Simulation summary

Compound; Space group; Case; Theory; Remark; Result
orthorhombic PtLa4O8; Cmmm, No. 65; -; HSE06; doubtful; hole effective mass m_h* harmonically averaged over directions 4.817 m₀
orthorhombic CuBiBaTe2Se; Cmc2_1, No. 36; -; PBEsol; -; hole effective mass m_h* harmonically averaged over directions 0.545 m₀
C18H12N4; P-1; at 2 GPa; MVS; -; hole effective mass m_h* harmonically averaged over directions 0.622 m₀
La4Ti3O12; R-3; -0.8% biaxial strain in the (0001) plane; PBEsol; doubtful; hole effective mass m_h* harmonically averaged over directions 1.355 m₀
monoclinic Mg2SbN3; C2/c, No. 15; -; r²SCAN; -; hole effective mass m_h* harmonically averaged over directions 0.625 m₀
C3NH5I; -; 2D slab, with the lattice vectors of C3NH5Br; r²SCAN+D3(BJ); -; hole effective mass m_h* harmonically averaged over directions 1.949 m₀
trigonal InCrO4; P-3m1, No. 164; with the lattice vectors of MoInO4; r²SCAN; -; hole effective mass m_h* harmonically averaged over directions 3.263 m₀
monoclinic AlCdCuS3; Cm, No. 8; -; r²SCAN; doubtful; hole effective mass m_h* harmonically averaged over directions 1.084 m₀
monoclinic In2Te2S3; C2/m, No. 12; -; PBEsol+D3; doubtful: it relaxed to a cell whose proportions differ from the given one's by over 8%; hole effective mass m_h* harmonically averaged over directions 0.193 m₀
monoclinic Zn2MgCa3N2P2; Pm, No. 6; -; LDA; -; hole effective mass m_h* harmonically averaged over directions 0.247 m₀
monoclinic PbFBr; C2/m, No. 12; -; TASK; doubtful; hole effective mass m_h* harmonically averaged over directions 1.260 m₀
tetragonal AlInP2; P-4m2, No. 115; at p = 2 GPa; r²SCAN; -; hole effective mass m_h* harmonically averaged over directions 0.288 m₀
tetragonal CSe2; P4_2/mnm, No. 136; -; rev-vdW-DF2; doubtful; hole effective mass m_h* harmonically averaged over directions 0.879 m₀
tetragonal BiSrCs; P4/nmm, No. 129; at p = 2 GPa; mBJ; doubtful; hole effective mass m_h* harmonically averaged over directions 0.973 m₀
cubic GaNaCs2Br6; Fm-3m, No. 225; -; WC; doubtful; hole effective mass m_h* harmonically averaged over directions 1.171 m₀
triclinic C22H10Cl4N2; P-1, No. 2; at p = 2 GPa; r²SCAN+D3(BJ); doubtful; hole effective mass m_h* harmonically averaged over directions 1.669 m₀
In2S3; R-3c; -; BEEF-vdW; -; hole effective mass m_h* harmonically averaged over directions 0.738 m₀
trigonal Hg5BeTe6; P3m1, No. 156; -; TASK; doubtful: the gap is so narrow that the bands may be inverted; hole effective mass m_h* harmonically averaged over directions 0.068 m₀
triclinic C2H8ClN5O; P-1, No. 2; [001] axis strained by -4.5%, remaining dimensions unchanged; LDA; doubtful; hole effective mass m_h* harmonically averaged over directions 3.783 m₀
monoclinic AuNCO; Pm, No. 6; -; r²SCAN+rVV10; doubtful; hole effective mass m_h* harmonically averaged over directions 2.312 m₀
HfPt2S6; C2/m; -; r²SCAN+rVV10; -; hole effective mass m_h* harmonically averaged over directions 1.750 m₀
WTe2; P-6m2; -0.5% biaxial strain in the (0001) plane; TASK; -; hole effective mass m_h* harmonically averaged over directions 0.571 m₀
Pb2ScBiO6; Fm-3m; on the lattice of Ba2ScBiO6; r²SCAN; doubtful; hole effective mass m_h* harmonically averaged over directions 1.627 m₀
triclinic C20H14N2; P-1, No. 2; -; vdW-DF2; doubtful; hole effective mass m_h* harmonically averaged over directions 3.246 m₀
triclinic PbIn2HgI3Cl; P1, No. 1; P1 ordering, 40% unlike pairs; WC; -; hole effective mass m_h* harmonically averaged over directions 0.517 m₀
Li3SbSSe3; R3m; -; r²SCAN; doubtful; hole effective mass m_h* harmonically averaged over directions 1.740 m₀
tetragonal CdMgSe2; P-4m2, No. 115; with the lattice vectors of MgCdS2; r²SCAN; -; hole effective mass m_h* harmonically averaged over directions 0.445 m₀
orthorhombic Au2RbPSe4; I222, No. 23; +2.25% (001) biaxial strain, out-of-plane dimension fixed; PBEsol; -; "hole effective mass m_h* harmonically averaged over directions 0.546 m₀; ΔE vs. the undeformed cell 4.743 meV per atom; mean in-plane normal stress in the tension-positive convention 1.143 GPa"
okayamalite (Ca2B2SiO7); -; -; PBEsol; doubtful; hole effective mass m_h* harmonically averaged over directions 4.403 m₀
rhombohedral LuYO3; R-3c, No. 167; -; WC; -; hole effective mass m_h* harmonically averaged over directions 0.843 m₀
tetragonal K2SeCl2Br4; I4/m, No. 87; -; WC; doubtful; hole effective mass m_h* harmonically averaged over directions 1.999 m₀
Ba3ZrHf2O9; P4/mmm; at 3 GPa; optB88-vdW; doubtful; hole effective mass m_h* harmonically averaged over directions 1.147 m₀